Simulation summary

BeCd3SeTe3 (space group No. 25) by r2SCAN meta-GGA => formation energy -0.54 eV/atom
ZnGaSnSb3 (space group Imm2) by v2-sregTM (remark: doubtful) => density of states within about 0.4 eV of the Fermi level 0.081 states/eV per atom
In3Al2N3As2 (space group R3m) by r2SCAN+D3(BJ) => formation energy -0.24 eV/atom
Cr2InB (space group P63/mmc) by mBEEF => volume 13.2 Å³/atom
mercury(II) cyanamide (space group No. 14), +3% (010) biaxial strain by CAM-B3LYP => theoretical smallest direct gap 6.690 eV
La2MgO6Si (space group No. 148) by rev-vdW-DF2 => theoretical band gap 3.95 eV
Ba2Bi2O5 (space group P4/mmm) by r2SCAN meta-GGA => formation energy -2.00 eV/atom
Cl2Cs2F4S (space group No. 87) by DFT (PBEsol) => formation energy -1.83 eV/atom
Ti2Ag (space group I4/mmm), +1% uniaxial strain along [100] by DFT (PBEsol) => volume 16.6 Å³/atom
Ba2CoO3 (space group No. 71) by r2SCAN meta-GGA => density of states within about 0.2 eV of the Fermi level 0.319 states/eV per atom, spin polarisation near the Fermi level -68.81 %
CaNi4O8 (space group No. 166), +0.5% (0001) biaxial strain by DFT (PBEsol) (remark: without LO-TO splitting) => highest zone-center phonon 605 cm-1
CuNi2W (space group No. 119), lattice parameters set to WPtNi2 values by r2SCAN+rVV10 => magnetic moment 0.00 μB/atom
LaNaOSe (space group No. 129) by vdW-DF-C09 => electron effective mass 0.29 m_e
LaSbSn2 (space group No. 123) by r2SCAN+SOC => volume 28.0 Å³/atom
ordered CaSe0.25Te0.75 (space group No. 65) by DFT (PBEsol) => hole mass (harmonic mean over directions) 0.330 m_e, shear modulus (Hill average) 27.34 GPa, Young's modulus (Hill average) 67.64 GPa, Poisson's ratio (Hill average) 0.237, longitudinal speed of sound in a polycrystal 4.269 km/s
ordered MgS0.25Se0.5Te0.25 (space group No. 115) by DFT (PBEsol) => volume 26.8 Å³/atom
ordered AuBr0.5I0.5 (space group No. 113), pressurized to 2 GPa by HSE06+D3(BJ) => lowest optical phonon at the zone centre (negative if imaginary) 25.85 cm⁻¹
GaGeO3 (space group No. 162) by MVS => theoretical smallest direct gap 3.829 eV
Hf2TiTaN (space group P4/mmm) by SevenNet-0 (machine-learned potential) => volume 17.3 Å³/atom
AsBaGaRh2 (space group No. 107), +1% biaxial strain in (100), no Poisson relaxation by SevenNet-0 (machine-learned potential) => lowest optical phonon at the zone centre (negative if imaginary) 51.05 cm⁻¹
CsF6HgIn (space group No. 149) by r2SCAN meta-GGA => electron effective mass 0.75 m_e
indium(I) chloride (space group No. 63), -0.75% (001) biaxial strain by r2SCAN meta-GGA => lowest optical phonon at the zone centre (negative if imaginary) 22.07 cm⁻¹, mean electronic relative permittivity 5.948, long-wavelength refractive index (mean over directions) 2.439
As2Ga3P (space group No. 119) by r2SCAN meta-GGA (remark: without LO-TO splitting) => highest zone-center phonon 355 cm-1
LiZnAsO4 (space group I-4) by DFT (PBEsol) (remark: without LO-TO splitting) => highest zone-center phonon 789 cm-1